Calculated properties

When an O atom (bonded to 2 Ga and 1 Zn; 3.76 Å from the defect) at interstitial H (charge +1; as a hydroxyl; nearest metals Ga at 2.6 Å, In at 2.7 Å, In at 2.7 Å, Ga at 3.0 Å and Zn at 3.4 Å) in InGaZnO4 (amorphous) is calculated with r2SCAN (remark: such values missed their lab check; a learned potential made the glass; includes a lasting rearrangement of the glass), the ¹⁷O NMR quadrupolar coupling parameter C_Q is 4.49 MHz and the electric-field-gradient (EFG) asymmetry η is 0.59.